Calculated properties

| Compound | System | Theory | Remark | Eem for electron capture at q = +1 (vertical, if radiative) [eV] | Vertical electron photoionization energy of the defect in charge state 0 [eV] |
|---|---|---|---|---|---|
| m-hafnium(IV) oxide | substitutional indium on the hafnium site neighboring an oxygen vacancy defect (InHf–VO), O site, CN = 3 (Hf), d_avg = 2.08 Å, M = 0 μB (q = +1), 1 μB (q = 0) | DD-r2SCAN | one charge is never the lowest (negative U); such values missed their lab check | 0.93 | 3.81 |